{"formula": "Si–N scission of a water-solvated silicon nitride cluster (Si(NH2)3-NH2) by H3PO4 in combination with the H3O⁺ cation", "case": "3 further explicit waters, etchant at 1 mol/L, its parts already together, associative path", "xc": "ωB97M-V/SMD//B3LYP-D4", "remark": "this method missed its lab check", "ΔG‡ for Si-O bond formation via TS3 measured from the separated reactants at 25 °C [kJ/mol]": -94.0, "free energy of the adduct INT4 relative to the isolated reactants at 25 °C [kJ/mol]": -142.5, "Gibbs free energy of the fifth intermediate (adduct) relative to the separated reactants at 25 °C [kJ/mol]": -138.6, "Gibbs free energy change ΔG from the free reactants to the 6th intermediate (adduct) at 25 °C [kJ/mol]": -195.8, "G_rel of the 5th TS (Si-N bond scission, T = 25 °C, referenced to separated reactants) [kJ/mol]": -130.5, "free energy of the product complex with respect to the isolated reactants at 25 °C [kJ/mol]": -194.5}
{"formula": "Cu2O(100) with 5.6 bridging OH per nm² (a model of copper's native oxide)", "case": "reaction OH* + BuPO3H2 → O2P(OH)Bu* + H2O (BuPO3H2 = butylphosphonic acid), 1.43 nm² cell", "xc": "r2SCAN+rVV10", "length of the new Cu-O bond in the product [Å]": 1.89}
{"formula": "Ru2Si", "sg": "Pnma", "case": "Si vacancy", "xc": "r²SCAN", "remark": "not checked against measurements; its lowest form is Ru vacancy plus Ru on Si's site", "activation volume of migration along the c axis [Å3]": 0.8, "Vineyard attempt frequency along c [THz]": 820, "magnitude of the imaginary frequency at the saddle point along c [THz]": 4.4}
{"formula": "F-adsorbed monolayer MoS2 at a coverage of 11.5 F nm⁻²", "case": "reaction 1/2 F2(g) → F(surface), 1.40 nm² cell", "xc": "HSE06//r2SCAN+rVV10", "remark": "not checked against measurements; a rebuilt layer, which a real surface needn't reach; its electronic state is in doubt", "average reaction energy from zero to this coverage [eV]": -1.69, "coverage-averaged reaction energy, 5.7 nm⁻² → this coverage [eV]": -1.76}
{"formula": "gas-phase dissociative ionization e⁻ + SeMe(iPr) → SeMe + iPr⁺ + 2 e⁻", "xc": "r2SCAN-D4//ωB97X-D3(BJ)", "remark": "not checked against measurements", "thermochemical threshold at 0 K [eV]": 9.71}
{"formula": "Si DB backed by three C atoms near the 4H-SiC(1-100)/SiO2 interface", "case": "0.3 Å into the 4H-SiC from interface 2, total charge 0, reaction: Si• + H2 → Si-H + H", "xc": "HISS", "remark": "one path at one site in one model; the end is hardly a minimum; the same calculation in HSE06 missed its lab check", "ΔE_FS vs. DB⁰ + H2(g) [eV]": 0.81}
{"formula": "manganese-doped tetragonal Hf0.5Zr0.5O2 (space group P42/nmc) with Mn on 9.38% of its cation sites and compensating vacancies on 4.69% of its O sites", "case": "stress-free, one quasi-random Zr15Hf14Mn3O61 cell", "xc": "r²SCAN", "remark": "not checked against measurements; the tetragonal cell is distorted, and is tetragonal only on average", "orientationally averaged ε_∞": 4.83}
{"formula": "bare W(110) slab", "case": "reaction [C5H14NSi]* + AlCl3 → Cl* + [C5H14NSi]AlCl2* at a full inhibitor layer of (dimethylamino)trimethylsilane (bound by SiMe3(NMe2) → SiC5H14N* + ½ H2; 2.0 per nm²), 1.48 nm² cell, gas at 10 Pa", "xc": "transition-state theory on optB88-vdW//r2SCAN+rVV10", "remark": "not checked against measurements; a higher saddle may lie on the way; from a constrained structure, not a true saddle; with estimated vibrations", "log10 of the forward rate constant from the adsorbed state (s⁻¹) at 250 °C": -6.3}
{"formula": "isolated neutral Al–Pb atom pair", "case": "lowest electronic state found, head-on collision, by centre-of-mass energy", "xc": "scalar-relativistic LDA", "remark": "not checked against measurements", "minimum approach distance at an energy of 300 eV [Å]": 0.823, "minimum approach distance at an energy of 1000 eV [Å]": 0.578, "minimum approach distance at an energy of 3000 eV [Å]": 0.4014}
{"formula": "interstitial Al atom in amorphous hydrogenated silicon nitride, a-SiN:H, containing 20 at.% H", "case": "charge +1, Fermi level at mid-gap, mean over cells' lowest sites", "xc": "r²SCAN", "remark": "not checked against measurements; the glass is a bond-switching model; the guest binds to a flaw of the glass in some cells", "dissolution energy relative to bulk Al [eV]": -0.74, "solution energy relative to an isolated Al atom [eV]": -4.32}
{"formula": "substitutional F on the O site in amorphous In-Ga-O (In:Ga = 1:2)", "case": "Fermi level at the conduction band minimum, against ½F2 and ½O2", "xc": "HISS", "remark": "a learned potential made the glass; not checked against measurements; some sites trap no further electrons; some of its traps are shallow in r2SCAN, and may ionise in a larger cell", "standard deviation of the defect formation energy across sites (q = -1) [eV]": 0.74}
{"formula": "the gas-phase dissociative ionization e⁻ + Mo(O)H2 → Mo(O)H + H⁺ + 2 e⁻", "xc": "PBE0-D3(BJ)//ωB97X-D3(BJ)", "remark": "not checked against measurements", "thermochemical threshold at 0 K [eV]": 16.48}
{"formula": "[CrCl(OH)3(H2O)2]⁻ in aqueous solution", "case": "octahedral, quartet", "xc": "ωB97M-V/SMD//B3LYP-D4 with no outer waters", "energy of the highest occupied molecular orbital [eV]": -9.090, "orbital energy of the possibly diffuse LUMO [eV]": 0.658, "solvation energy ΔE_solv in implicit solvent [kJ/mol]": -375.0, "dipole moment μ about the centre of mass [D]": 10.96}
{"formula": "gas-phase dissociative electron attachment e⁻ + SiHMe(OEt)2 → SiHMe(OEt) + OEt⁻", "xc": "B2GP-PLYP-D3(BJ)//ωB97X-D3(BJ)", "remark": "not checked against measurements", "thermochemical threshold at 0 K [eV]": 3.48}
{"formula": "amorphous Al2O3 bearing 7.2 OH groups per square nanometer", "case": "Cl atom (bonded to Zr, and to Al of the surface) of intact adsorbed ZrCl4, coverage 0.90 per nm²", "xc": "PBEsol ΔSCF on r2SCAN+rVV10 geometries", "remark": "its lab check passed, but had no case like this; one small patch, and a learned potential made the glass; the surface is metastable, as it has a lower form; a bond of the surface opens", "BE(Cl 2p3/2) relative to E_vac of the surface prior to adsorption (single-line experimental calibration) [eV]": 203.65}
{"formula": "zirconium orthosilicate (ZrSiO4)", "sg": "I4_1/amd, tetragonal", "case": "La_{Zr}, in its lowest form at each charge", "xc": "HSEsol", "remark": "the supercell may bias an open shell's anisotropy; not checked against measurements", "lowest eigenvalue of the elastic dipole tensor in charge state 0 (positive for lattice expansion) [eV]": 22.6, "intermediate principal elastic dipole component, charge 0 (sign convention: positive = expansive) [eV]": 26.3, "P_1 in the 0 charge state (elastic dipole principal values ordered P_1 ≥ P_2 ≥ P_3, positive for dilatation of the crystal) [eV]": 30.6}